DFT results

Formula  Symmetry  Case  Functional  Remark  Result
reaction Ru(C2H5)Cp(CO)2* + H* → Ru(C2H5)(CO)2* + CpH* on Ru(0001) precovered with 10.1 H per nm²  -  surface cell area 1.59 nm²  rev-vdW-DF2  this method missed its lab check on clean surfaces' barriers; the layer rearranges into a higher form than its reference, and a lower one may exist; the search may have missed a lower arrangement of the layer; a lower path, on which other bonds change too, may exist; only an estimate, as no saddle converged  activation barrier from the separately adsorbed reactants 2.15 eV
gaseous methoxo(methyl)bis(methylcyclopentadienyl)hafnium (Hf(MeCp)2Me(OMe))  -  Hf atom (bonded to O and 11 C), molecule in vacuo  r2SCAN ΔSCF on r2SCAN+rVV10 geometries  its lab check passed, but lacked some of these elements; less sure for a transition metal in a compound  core-level Hf 4f7/2 binding-energy shift (relative to Hf bonded to 4 Cl in gaseous HfCl4) -3.44 eV; initial-state part of the Hf 4f7/2 shift (relative to Hf bonded to 4 Cl in gaseous HfCl4) -2.89 eV; final-state (screening) part of the Hf 4f7/2 shift (relative to Hf bonded to 4 Cl in gaseous HfCl4) -0.55 eV
tantalum carbide  Fm3̄m, no. 225  nickel on the carbon site  RPBE on r2SCAN geometries  not checked against measurements  solution energy (against bulk Ni and diamond) 2.41 eV
gas-phase reaction SbCl3(CO) → SbCl3 + CO  -  -  r2SCAN-D4//PBE0-D3(BJ)  not checked against measurements; a ligand is only loosely held  bond dissociation enthalpy at 298 K 6.9 kJ/mol